Calculated properties

Crystal & Symmetry & Case & expt. & Functional & Result \\
\hline
PdTl$_{2}$Br$_{2}$Cl$_{4}$ & I4/mmm & - & - & hybrid DFT (HSE06) & calculated minimum direct band gap 1.873 eV \\
MgRh$_{2}$Zn$_{2}$ & P4/mbm & - & - & DFT-PBEsol & atomic volume 14.4 Å³ per atom \\
Co2Sb3 & R-3c & neutral Sb interstitial, 30-atom cell, Co-rich & - & DFT-PBEsol & formation energy E$_{f}$ 3.00 eV \\
Sr$_{2}$ScIr$_{4}$Ge$_{3}$ & P-4m2 & - & - & hybrid DFT (HSE06) & density of electronic states g(E) within roughly 0.4 eV on either side of the Fermi level 0.351 states/eV per atom \\
CoNi2Cu & P4/mmm & (110) surface, 5.2 Å film & - & hybrid DFT (HSE06) & calculated band gap 0.00 eV \\
In5AlAs6 & P31m & (10-10) surface, 6.4 Å film & - & DFT (LDA) & electron affinity χ 4.48 eV \\
In$_{7}$GaTe$_{3}$Se$_{5}$ & P3m1 & S on the Se site (site 2 of 5), substitution level 1/15 & - & r2SCAN+D3(BJ) & calculated largest energy gap near the Fermi level 0.413 eV; calculated HOMO-LUMO gap 0.413 eV \\
(110)-oriented K$_{2}$PdF$_{4}$ surface & C2/m & 15.0 Å thick film & - & hybrid DFT (HSE06) & surface energy per unit area 0.30 J/m2 \\
Ir$_{2}$CoZn & P4mm & - & - & DFT (LDA) & magnetization M 0.16 μB per atom \\
Y$_{8}$As$_{4}$PSe$_{3}$ & R-3m & neutral P-on-As antisite (site 1 of 2), 32-atom simulation cell, with respect to the elemental phases & - & PET-OMAD-S (machine-learned potential) & formation energy E$_{f}$ -0.16 eV \\
CdSiP$_{2}$ & I-42d & Ge on the Si site, substitution level 1/8 & undoped CdSiP2 (chalcopyrite, I-42d): band gap 2.2 eV (298 K) & r2SCAN-L & calculated largest energy gap near the Fermi level 1.578 eV; calculated HOMO-LUMO gap 1.578 eV \\
enargite-type Cu$_{3}$SbS$_{4}$ & - & Rh on the Cu site (site 2 of 2), substitution level 1/12 & - & DFT (r2SCAN) & length of lattice vector a 7.518 Å; length of lattice vector b 6.565 Å; lattice parameter c 6.336 Å; average nearest-neighbor distance at the 4-coordinate dopant site 2.258 Å; relative change in volume per atom 0.987 % \\
SrIr$_{4}$Ga$_{2}$Ge$_{4}$ & - & (001) surface slab, ~9 Å thick, indexed on the ordered crystal's axes & - & mBEEF & calculated band gap 0.00 eV \\
Y$_{2}$ScAlN$_{4}$ & I-4 & - & - & PET-OMat-S (machine-learned potential) & VRH shear modulus G 42.52 GPa; VRH-averaged elastic modulus E 115.1 GPa; C$_{11}$ 170.7 GPa; C$_{12}$ 116.4 GPa; C$_{13}$ 112.9 GPa; C$_{33}$ 153.2 GPa \\
NaTmS$_{2}$ & R-3m & - & - & DFT-PBEsol & magnetization M 0.49 μB per atom \\
(10-10)-oriented Sc$_{2}$Pd$_{4}$ZnIn surface & R-3m & 6.5 Å thick film & - & DFT (r2SCAN) & surface energy per unit area 1.46 J/m2 \\